Q: What does r2SCAN give for the (102) surface of V9InSn2 (P42/mmc)?
A: The surface formation energy is 2.14 J/m^2.

Task: estimate the HSE06 result for orthorhombic InVO₄ (Pban).
Answer: calculated VBM–CBM gap 2.44 eV

Task: estimate the r2SCAN result for orthorhombic BaCo₂SnN₂ (Cmmm).
Answer: ΔH_f -0.06 eV atom⁻¹

Task: estimate the HSE06 result for triclinic Al₂WO₅ (P1̄).
Answer: volume per atom 10.9 A^3/atom